First-principles data

β-AlNi | SCAN | electronic DOS in a window of about ±0.2 eV centered on the Fermi energy 0.399 states/eV per atom | mean Fermi velocity ⟨v_F⟩ 7.537 10⁵ m/s
Co4Fe (space group C2/m, monoclinic) | DFT (PBEsol) | electronic DOS in a window of about ±0.2 eV centered on the Fermi energy 1.004 states/eV per atom | degree of spin polarisation around E_F -65.37 % | highest spin magnetic moment among all atomic sites 2.481 μB
In2CTe (space group R3m), +1% biaxial strain in the (0001) plane | DFT (PBEsol) | electronic DOS in a window of about ±0.2 eV centered on the Fermi energy 0.018 states/eV per atom | strain energy E_s 1.925 meV/atom | avg. in-plane stress (+ = tension) 1.307 GPa
CoNiSn2 (space group Pnnm) | DFT (PBE) | electronic DOS in a window of about ±0.2 eV centered on the Fermi energy 0.614 states/eV per atom
TaSiC2 (space group R3m, rhombohedral) | DFT (PBEsol) | electronic DOS in a window of about ±0.2 eV centered on the Fermi energy 0.390 states/eV per atom | mean Fermi velocity ⟨v_F⟩ 3.679 10⁵ m/s
WNbSi4 (space group Amm2, orthorhombic), +1.2% isotropic strain within the (010) plane | DFT (PBEsol) | electronic DOS in a window of about ±0.2 eV centered on the Fermi energy 0.590 states/eV per atom | avg. in-plane stress (+ = tension) 3.506 GPa
Pd4LaGd (space group F-43m, cubic), +2% equibiaxial strain in (001), other strain components zero | DFT (PBEsol) (remark: doubtful) | electronic DOS in a window of about ±0.2 eV centered on the Fermi energy 0.506 states/eV per atom | degree of spin polarisation around E_F -33.49 %
Ta2HfO6 (space group P-3m1, trigonal), in the HfZr2O6 lattice | DFT (PBEsol) | electronic DOS in a window of about ±0.2 eV centered on the Fermi energy 0.417 states/eV per atom